Relaxed structures from a DFT study of a Ge dangling bond (backed by three Ge) near the interface of SiO2 on Ge(001)

They can include metastable forms and reference structures, such as a clean host or a free molecule. Learned potentials proposed many of the starting structures, and made any amorphous part.

A reaction's end (FGe96H4O71Si30, net moment 1 μB), relaxed in HSE06:
202
Lattice="11.3532 0 0 0 11.3532 0 -0.0758 -0.4005 28.642" pbc="T T T"
O 11.31 5.709 0.401
O 5.617 11.216 0.383
Ge 9.833 10.115 0.633
Ge 6.927 6.859 0.805
Ge 10.26 4.381 0.894
Ge 6.698 1.099 1.026
Ge 1.943 1.803 1.128
Ge 3.567 3.674 1.138
Ge 1.115 6.807 1.145
Ge 4.499 10.034 1.052
Ge 8.427 5.472 2.168
Ge 11.161 8.587 2.163
Ge 0.02 2.736 2.315
Ge 5.485 2.729 2.342
Ge 5.641 8.323 2.322
Ge 8.43 11.261 2.271
Ge 2.842 11.27 2.38
Ge 2.672 5.507 2.468
Ge 9.81 7.027 3.59
Ge 9.869 1.323 3.67
Ge 7.019 4.118 3.667
Ge 4.18 6.952 3.738
Ge 1.317 9.833 3.664
Ge 7.083 9.769 3.719
Ge 4.214 1.281 3.863
Ge 1.299 4.11 3.897
Ge 8.439 2.717 5.105
Ge 5.625 5.538 5.124
Ge 11.204 5.622 5.124
Ge 2.73 8.398 5.101
Ge 8.466 8.363 5.14
Ge 11.28 11.248 5.108
Ge 2.767 2.692 5.242
Ge 5.657 11.186 5.171
Ge 9.82 4.17 6.538
Ge 7.023 6.963 6.55
Ge 4.163 9.793 6.54
Ge 9.882 9.804 6.54
Ge 1.32 1.277 6.589
Ge 7.057 1.285 6.562
Ge 4.212 4.135 6.581
Ge 1.324 6.986 6.551
Ge 11.26 2.745 7.943
Ge 5.587 8.373 7.944
Ge 5.623 2.7 7.983
Ge 2.761 5.557 7.959
Ge 8.421 5.555 7.987
Ge 11.282 8.401 7.991
Ge 2.752 11.209 7.975
Ge 8.463 11.214 7.965
Ge 4.182 1.272 9.384
Ge 9.868 1.312 9.357
Ge 1.347 4.128 9.382
Ge 7.028 4.127 9.409
Ge 4.185 6.967 9.379
Ge 9.851 6.969 9.406
Ge 1.341 9.817 9.417
Ge 7.005 9.794 9.358
Ge 11.27 -0.077 10.796
Ge 2.761 2.687 10.8
Ge 8.453 2.689 10.793
Ge 5.593 5.543 10.804
Ge 11.289 5.542 10.807
Ge 2.784 8.393 10.79
Ge 8.41 8.4 10.802
Ge 5.596 11.197 10.796
Ge 7.034 1.253 12.193
Ge 4.197 4.093 12.207
Ge 9.886 4.079 12.212
Ge 1.373 6.985 12.189
Ge 6.991 6.979 12.233
Ge 4.177 9.796 12.246
Ge 9.808 9.881 12.181
Ge 1.343 1.292 12.262
Ge 11.284 8.49 13.495
Ge 5.634 2.645 13.604
Ge 2.789 5.53 13.586
Ge 8.438 5.508 13.554
Ge 2.735 -0.166 13.677
Ge 8.395 -0.119 13.701
Ge 11.281 2.689 13.712
Ge 5.56 8.379 13.697
Ge 9.912 6.985 14.804
Ge 4.171 1.267 15.043
Ge 7.069 4.067 14.99
Ge 1.33 4.213 15.064
Ge 4.127 6.947 15.099
Ge 1.325 9.753 15.105
Ge 6.961 9.79 15.141
Ge 9.84 1.268 15.158
Ge 0.366 6.175 16.203
Ge 3.033 3.004 16.305
Ge 5.478 5.304 16.329
Ge 2.222 7.848 16.345
Ge 8.682 8.457 16.259
Ge 8.784 3.065 16.417
Ge 5.529 -0.109 16.538
Ge 11.001 10.905 16.503
H 9.867 4.136 16.56
O 9.928 9.551 16.818
O 4.219 4.19 16.866
O 6.623 1.001 17.365
O 8.252 7.637 17.749
O 2.437 2.342 17.842
O 6.441 5.687 17.775
O 10.864 6.038 17.761
H 2.516 8.182 17.805
O 4.602 10.435 17.835
O 8.363 2.721 18.107
O 5.697 8.093 18.133
O 11.299 -0.024 18.201
Si 6.925 7.076 18.454
Si 7.045 1.941 18.614
O 1.263 4.504 18.751
Si 5.176 9.389 18.937
O 5.88 2.971 19.002
Si 2.231 3.281 19.137
Si 0.151 5.587 19.171
O 8.97 10.585 19.34
Si 10.571 10.741 19.528
O 3.584 3.961 19.655
O 6.426 10.003 19.725
O 0.822 6.878 19.88
O 11.088 9.261 19.903
O 7.304 1.099 19.958
O 4.072 8.899 19.988
O 10.403 4.911 20.119
O 7.267 7.008 20.053
Si 5.08 3.738 20.151
Si 7.653 10.902 20.205
O 1.65 2.413 20.367
O 5.628 5.197 20.481
O 10.87 0.393 20.755
Si 0.518 8.188 20.778
O 9.568 2.635 21.223
Si 6.902 5.875 21.162
Si 9.594 4.247 21.337
O 8.093 4.804 21.29
O 1.88 8.881 21.311
Si 3.418 8.403 21.37
O 3.392 6.78 21.497
O 5.099 2.963 21.569
O 7.884 10.633 21.772
Si 10.462 1.455 21.891
Si 1.641 2.906 21.913
O 1.706 4.55 21.852
O 11.088 7.68 22.107
Si 2.694 5.694 22.488
O 0.379 2.174 22.575
O 4.199 9.089 22.608
O 10.328 4.614 22.736
O 6.506 6.383 22.656
O 2.893 2.433 22.797
Si 4.266 3.271 22.925
O 9.688 0.666 23.072
Si 8.203 0.053 23.153
O 3.896 4.836 23.163
O 7.193 1.29 23.376
O 1.787 6.58 23.493
O 4.872 0.15 23.567
Si 0.388 7.408 23.57
Si 4.366 10.016 23.924
O 5.134 2.725 24.146
Si 5.824 1.274 24.224
Si 9.935 5.16 24.198
O 8.351 5.359 24.15
Si 7.074 6.315 24.182
O 0.644 8.848 24.241
O 7.991 10.357 24.357
O 10.705 6.554 24.456
O 7.539 7.803 24.562
O 2.926 10.187 24.616
O 5.509 9.398 24.9
Si 7.107 9.244 25.121
Si 1.645 9.509 25.305
O 10.246 4.148 25.422
O 6.149 5.716 25.389
H 1.989 3.69 25.742
O 6.139 1 25.791
O 8.347 2.431 26.071
O 0.812 10.586 26.191
O 2.208 8.327 26.255
Si 9.225 3.692 26.593
H 9.621 7.867 26.657
O 7.52 9.294 26.695
Si 6.921 2.043 26.752
O 6.068 3.423 26.842
Si 6.553 4.965 26.79
O 8.187 4.915 26.936
Si 8.643 8.503 27.565
Si 2.433 8.354 27.844
Si 0.808 10.862 27.788
O 9.954 3.244 27.955
O 1.66 0.847 28.087
F 3.676 3.71 28.114
O 5.963 5.746 28.088
O 7.24 1.431 28.198
O 3.934 8.792 28.218
O 2.046 6.922 28.436
O 10.74 -0.327 28.535
O 1.458 9.517 28.47
O 8.023 7.474 28.623

A reaction's end (FGe96H3O71Si30), relaxed in HSE06:
201
Lattice="11.3532 0 0 0 11.3532 0 -0.0758 -0.4005 28.642" pbc="T T T"
O 11.311 5.712 0.4
O 5.618 11.218 0.381
Ge 9.834 10.118 0.633
Ge 6.93 6.861 0.805
Ge 10.262 4.383 0.893
Ge 6.701 1.1 1.023
Ge 4.5 10.036 1.05
Ge 1.944 1.806 1.125
Ge 3.567 3.677 1.129
Ge 1.117 6.81 1.143
Ge 8.429 5.474 2.167
Ge 11.162 8.589 2.162
Ge 0.023 2.738 2.313
Ge 5.486 2.733 2.336
Ge 5.643 8.325 2.321
Ge 8.431 11.263 2.27
Ge 2.843 11.273 2.377
Ge 2.674 5.509 2.463
Ge 9.812 7.029 3.589
Ge 9.87 1.325 3.669
Ge 7.02 4.12 3.664
Ge 4.181 6.953 3.735
Ge 1.319 9.835 3.662
Ge 7.084 9.771 3.718
Ge 4.216 1.284 3.858
Ge 1.302 4.112 3.894
Ge 8.44 2.719 5.103
Ge 5.626 5.539 5.122
Ge 11.207 5.623 5.122
Ge 2.732 8.399 5.099
Ge 8.467 8.364 5.139
Ge 11.281 11.249 5.106
Ge 2.768 2.694 5.239
Ge 5.658 11.189 5.168
Ge 9.822 4.172 6.535
Ge 1.326 6.988 6.549
Ge 7.024 6.964 6.548
Ge 4.164 9.794 6.538
Ge 9.883 9.805 6.539
Ge 1.322 1.279 6.587
Ge 7.059 1.287 6.56
Ge 4.213 4.137 6.579
Ge 11.261 2.746 7.941
Ge 5.587 8.374 7.942
Ge 5.624 2.701 7.982
Ge 2.763 5.558 7.957
Ge 8.423 5.556 7.986
Ge 11.284 8.402 7.989
Ge 2.753 11.21 7.973
Ge 8.464 11.215 7.963
Ge 4.184 1.272 9.383
Ge 9.869 1.313 9.355
Ge 1.349 4.128 9.38
Ge 7.029 4.128 9.408
Ge 4.186 6.967 9.378
Ge 9.853 6.97 9.404
Ge 1.343 9.818 9.415
Ge 7.006 9.795 9.356
Ge 11.271 -0.076 10.795
Ge 2.763 2.688 10.799
Ge 8.455 2.69 10.792
Ge 5.595 5.544 10.803
Ge 11.291 5.543 10.806
Ge 2.785 8.393 10.789
Ge 8.412 8.401 10.8
Ge 5.597 11.197 10.794
Ge 7.035 1.254 12.191
Ge 4.199 4.093 12.207
Ge 9.888 4.079 12.21
Ge 1.374 6.986 12.189
Ge 6.992 6.98 12.232
Ge 4.179 9.797 12.244
Ge 9.81 9.882 12.18
Ge 1.343 1.293 12.261
Ge 11.286 8.49 13.493
Ge 5.635 2.646 13.604
Ge 2.791 5.531 13.586
Ge 8.44 5.509 13.552
Ge 2.736 -0.166 13.674
Ge 8.397 -0.118 13.699
Ge 11.283 2.69 13.712
Ge 5.562 8.38 13.697
Ge 9.914 6.986 14.804
Ge 4.171 1.266 15.042
Ge 7.072 4.068 14.987
Ge 1.332 4.213 15.065
Ge 4.13 6.948 15.099
Ge 1.327 9.753 15.102
Ge 6.964 9.791 15.14
Ge 9.841 1.269 15.157
Ge 0.368 6.177 16.203
Ge 3.034 3.003 16.305
Ge 5.482 5.304 16.328
Ge 2.224 7.849 16.344
Ge 8.684 8.458 16.259
Ge 8.784 3.066 16.418
Ge 5.53 -0.109 16.537
Ge 11.004 10.905 16.5
H 9.867 4.136 16.563
O 9.931 9.551 16.818
O 4.224 4.188 16.861
O 6.62 1.004 17.366
O 8.252 7.639 17.75
O 2.441 2.343 17.844
O 6.446 5.684 17.775
O 10.867 6.041 17.761
H 2.517 8.186 17.804
O 4.604 10.431 17.832
O 8.359 2.725 18.107
O 5.696 8.086 18.136
O 11.304 -0.022 18.197
Si 6.928 7.073 18.455
Si 7.041 1.942 18.615
O 1.248 4.491 18.758
Si 5.179 9.387 18.935
O 5.876 2.97 19.006
Si 2.234 3.282 19.14
Si 0.147 5.588 19.173
O 8.976 10.589 19.337
Si 10.576 10.743 19.525
O 3.583 3.982 19.641
O 6.433 10 19.716
O 0.826 6.878 19.88
O 11.093 9.262 19.898
O 7.304 1.098 19.957
O 4.076 8.903 19.99
Si 5.074 3.743 20.149
O 10.394 4.924 20.122
O 7.272 7.004 20.053
Si 7.657 10.902 20.201
O 1.676 2.408 20.377
O 5.629 5.198 20.485
O 10.879 0.395 20.751
Si 0.521 8.189 20.775
O 9.574 2.638 21.216
Si 6.903 5.874 21.165
Si 9.593 4.249 21.339
O 8.09 4.798 21.299
O 1.882 8.883 21.31
Si 3.42 8.407 21.371
O 3.396 6.784 21.499
O 5.075 2.964 21.565
O 7.886 10.63 21.767
Si 10.465 1.456 21.886
Si 1.647 2.907 21.921
O 1.712 4.552 21.852
O 11.089 7.684 22.104
Si 2.697 5.699 22.49
O 0.38 2.176 22.572
O 4.199 9.094 22.609
O 10.329 4.613 22.738
O 6.507 6.386 22.659
O 2.888 2.442 22.826
Si 4.264 3.277 22.932
Si 8.206 0.052 23.148
O 9.691 0.665 23.065
O 3.897 4.843 23.17
O 7.196 1.29 23.369
O 1.786 6.584 23.493
O 4.872 0.157 23.565
Si 0.388 7.412 23.568
Si 4.366 10.023 23.924
O 5.147 2.733 24.143
Si 5.829 1.278 24.22
Si 9.937 5.163 24.199
O 8.353 5.362 24.153
Si 7.075 6.317 24.185
O 0.645 8.853 24.238
O 7.994 10.358 24.352
O 10.705 6.559 24.454
O 7.538 7.805 24.565
O 2.926 10.193 24.617
O 5.511 9.406 24.899
Si 7.108 9.249 25.121
Si 1.645 9.513 25.304
O 10.252 4.154 25.424
O 6.15 5.716 25.391
O 6.145 1.002 25.786
O 8.351 2.434 26.068
O 0.811 10.589 26.189
O 2.209 8.331 26.252
Si 9.229 3.694 26.593
Si 6.926 2.043 26.749
H 9.623 7.873 26.656
O 7.522 9.302 26.693
O 6.072 3.422 26.843
Si 6.555 4.965 26.792
O 8.189 4.916 26.937
Si 8.644 8.507 27.562
Si 2.433 8.358 27.842
Si 0.807 10.865 27.787
O 9.956 3.244 27.955
O 1.66 0.849 28.084
F 3.667 3.711 28.104
O 5.964 5.743 28.091
O 7.246 1.428 28.194
O 3.935 8.794 28.216
O 2.046 6.925 28.433
O 10.741 -0.324 28.535
O 1.458 9.519 28.468
O 8.021 7.476 28.616
